Calculated properties

amorphous SiO2 film surface with an areal OH density of 4.1/nm², reaction O-H* + Ru(tmm)(CO)3 → O-Ru(CO)3(tmm·H)* (Ru(tmm)(CO)3 = tricarbonyl(trimethylenemethane)ruthenium) at a full inhibitor layer of butanoic acid (bound by nPrCOOH + OH* → C4H7O2* + H2O; 3.4 per nm²), less one molecule per cell,, A = 1.45 nm², P = 10 Pa by transition-state theory on optB88-vdW//r2SCAN+rVV10 (remark: not checked against measurements; an unconfirmed saddle; one patch of a glass that a learned potential made; the slab has a lower form; with estimated vibrations) → Arrhenius activation energy Ea with the adsorbed state as initial state, T = 250 °C 0.88 eV, log10 of the rate constant from the adsorbed state in s⁻¹ at 250 °C 3.7, common logarithm of the rate coefficient for the reverse process (per second) at 250 °C 2.6, log10 of the forward rate per site in s⁻¹ at 250 °C, ignoring the reverse reaction -3.1
NH2/NH-terminated amorphous Si3N4 (4.3 NH2/nm², 4.3 NH/nm²), reaction N-H* + HfCl4 → N-HfCl3* + HCl at a full inhibitor layer of 2,2,6,6-tetramethyl-3,5-heptanedione (enol) (bound by Hthd + NH2* → C11H19O2* + NH3; 1.7 per nm²), less one molecule per cell,, A = 1.16 nm², P = 10 Pa by transition-state theory on ωB97M-V//r2SCAN+rVV10 (remark: not checked against measurements; its edge-sharing tetrahedra may be unusually reactive; one patch of a glass that a learned potential made; the reference layer relaxed to a lower form; the slab has a lower form; with estimated vibrations) → Arrhenius activation energy Ea with the adsorbed state as initial state, T = 250 °C 1.27 eV, log10 of the rate constant from the adsorbed state in s⁻¹ at 250 °C 0.9, common logarithm of the rate coefficient for the reverse process (per second) at 250 °C 10.7, −kB d ln k_des/d(1/T) of the gaseous product at 250 °C 0.35 eV, common logarithm of k_des in s⁻¹ for the volatile product at 250 °C 12.4, base-10 logarithm of the reactive sticking coefficient, 250 °C 0.0